First-principles data

An O atom (bonded to 2 In and 1 Ga; 3.51 Å from the defect) at an O vacancy (charge +2; the missing O was bonded to 1 In, 1 Ga and 1 Zn; nearest metals Zn at 1.7 Å, Ga at 1.9 Å, In at 2.3 Å, Ga at 3.5 Å and Ga at 3.8 Å) in amorphous mixed oxide of indium, gallium and zinc in the atomic proportions 2:3:1 was studied in DFT-r2SCAN (remark: such values missed their lab check; a learned potential made the glass), where its ¹⁷O quadrupole coupling C_Q (eQV_zz/h) equals 4.86 MHz and its asymmetry ηQ of the quadrupole coupling tensor equals 0.70.

Within LAK on r2SCAN geometries, an O atom (bonded to 3 Ga; 3.46 Å from the defect) at interstitial H (charge +1; as a hydroxyl; nearest metals Ga at 2.3 Å, Ga at 2.4 Å, Ga at 2.4 Å, Ga at 2.5 Å and Ga at 2.9 Å) in am-Ga2O3 (remark: such values missed their lab check; a learned potential made the glass) is found to have a ¹⁷O quadrupole coupling C_Q (eQV_zz/h) of 6.57 MHz.